formula	symmetry	system	method	remark	result
K2NaYI6	R3, #146	Te-on-I substitution (TeI) (site 2 of 2), 1 out of 18	ωB97X	-	calculated gap between filled and empty levels 5.782 eV; net spin moment of the cell 1 μB; largest spin moment on one atom 0.581 μB
Mg3Zn4O7	Imm2, #44	neutral vacant Zn site (VZn) (site 1 of 2), supercell of 28 atoms	RS-DDH	doubtful: the k-mesh, or the interpolation on it, may be too coarse	calculated gap between filled and empty levels 1.029 eV
β-KSiH3	-	neutral H self-interstitial (H_i), supercell of 40 atoms	PBEsol	-	calculated gap between filled and empty levels 0.139 eV
SnTaO3	C2	-	mBEEF	-	calculated gap between filled and empty levels 0.000 eV
MnCr2Se4	P-1, #2	neutral Cr antisite on the Mn site (CrMn), supercell of 28 atoms	r²SCAN	-	calculated gap between filled and empty levels 0.021 eV
2H-YCuO2	P63/mmc, #194	Ce-on-Y substitution (CeY), 1 out of 8	HSE12	-	calculated gap between filled and empty levels 2.928 eV; net spin moment of the cell 1 μB; largest spin moment on one atom 0.971 μB
W9Tl2Si16	P1	far pair	LAK	-	calculated gap between filled and empty levels 0.000 eV
YMn3Al4O12	Im-3	Ni substituting for Mn, 1 in 6	HSE06	not the ground state	calculated gap between filled and empty levels 2.763 eV; net spin moment of the cell 21 μB; largest spin moment on one atom 3.827 μB
TiPt3S3Se5	Cm	neutral Se vacancy (site 5 of 5), 24-atom cell	r2SCAN+D3(BJ)	-	calculated gap between filled and empty levels 0.047 eV
open-framework Si (Si24)	-	substitutional Ag (AgSi) (site 1 of 3), 8.33% Ag-doped	SCC-DFTB (tight binding)	-	calculated gap between filled and empty levels 0.000 eV
zinc-blende ZnO	-	Pd-on-Zn substitution (PdZn), 1 out of 16	PBEsol	doubtful: the cell's symmetry or starting geometry may have kept it from a lower structure	calculated gap between filled and empty levels 0.000 eV
Cu2MnZrS4	Fmm2, #42	neutral Cu antisite on the Zr site (CuZr), supercell of 32 atoms	HSE06	-	calculated gap between filled and empty levels 0.000 eV
WO3	P-421m, #113	Li-on-W substitution (LiW), 1 out of 8	optB88-vdW	doubtful: a missing or small moment may come from starting with too little spin, or none	calculated gap between filled and empty levels 0.000 eV
Ga6P2As3Sb	Pmm2, #25	-	LDA	-	calculated gap between filled and empty levels 0.091 eV
CdGa4Bi4S	Cm, #8	-	HISS	-	calculated gap between filled and empty levels 0.046 eV
Mg6Nb4O15F	Cm, #8	-	DSH	-	calculated gap between filled and empty levels 3.712 eV; largest spin moment on one atom 0.472 μB